We ran r²SCAN+rVV10+SOC on the Cl<sub>S</sub> defect (site 2 of 4) in ZrMo<sub>3</sub>S<sub>8</sub> (zirconium molybdenum sulfide) (Imm2) (on 1 of 16 sublattice sites) and found that its DOS within ~0.4 eV of E<sub>F</sub> is 0.237 states/eV per atom. When Mg<sub>2</sub>Hg<sub>4</sub>S<sub>2</sub>Te<sub>3</sub>Se (P1) is calculated with r2SCAN, the formation enthalpy is -0.56 eV atom⁻¹. When a film, in (100) orientation, of intermetallic CaPd<sub>4</sub>In<sub>2</sub> (film thickness ~12 Å, plane indexed on the ordered lattice, Ba replacing the outermost Ca atoms) is calculated with PBEsol, the WF is 3.37 eV. When the Ba<sub>3</sub>In<sub>2</sub>O<sub>4</sub>S<sub>2</sub> (101) surface (I4/mmm) (film thickness 12.7 Å) is calculated with HSE06, the electron affinity is 3.71 eV. When intermetallic V<sub>2</sub>In (I4/mmm) is calculated with HSE06, the V/N is 15.7 Å^3/atom. When GdCr<sub>2</sub>Si<sub>2</sub> (gadolinium chromium silicide) (I4/mmm) is calculated with rev-vdW-DF2+U, the total magnetic moment per atom is 1.60 Bohr magnetons per atom. We ran sX-LDA on the Al<sub>2</sub>SbBi (110) surface (I-42d) (film thickness 8.8 Å) (remark: doubtful: it includes the strain energy of another functional's geometry) and found that its surface formation energy is 0.62 J/m2. When MnFe<sub>3</sub>CoPd<sub>2</sub>Ni (C2/m) is calculated with MACE-MPA-0 (machine-learned potential), the B<sub>0</sub> is 152 GPa. We ran HSE06 on SrAl2Te4 (I422) and found that its formation enthalpy is -0.99 eV atom⁻¹. When Hf<sub>2</sub>AlGe<sub>4</sub> (hafnium aluminum germanide) (P-4m2) is calculated with r2SCAN, the a is 3.745 Å and the cell parameter along the c axis is 9.297 Å. When the intermetallic Mg<sub>3</sub>IrCu<sub>2</sub> (10-10) surface (P-3m1) (film thickness 3.8 Å) is calculated with HSE06 (remark: doubtful: it includes the strain energy of another functional's geometry), the surface formation energy is 1.15 J/m2. We ran r2SCAN on the ordered Ge<sub>2.5</sub>Si<sub>1.5</sub>C (100) surface (Imm2) (film thickness 7.2 Å) and found that its DOS within ~0.2 eV of E<sub>F</sub> is 0.268 states/eV per atom. We ran PBEsol on a (010) film of TiRh2 (about 8 Å thick) and found that its a is 5.251 Å, its b lattice parameter is 7.792 Å, its mean NN distance is 2.475 Å and its distance between the outermost atomic planes is 6.096 Å. When intermetallic Ag<sub>4</sub>CuIn (P3m1) is calculated with PBEsol, the formation enthalpy is 0.08 eV atom⁻¹. When the Si<sub>P</sub> defect in Ag<sub>5</sub>PO<sub>4</sub>Se (P4/nmm) (on 1 of 4 sublattice sites) is calculated with EV93, the calculated largest E<sub>g</sub> near the Fermi energy is 0.637 eV and the calculated HOMO-LUMO energy gap ΔE<sub>HL</sub> is 0.000 eV. We ran r²SCAN+rVV10 on Sn<sub>2</sub>Ge<sub>2</sub>Se<sub>3</sub>Te (Pm) and found that its a is 9.298 Å, its b lattice parameter is 4.031 Å and its cell parameter along the c axis is 11.40 Å.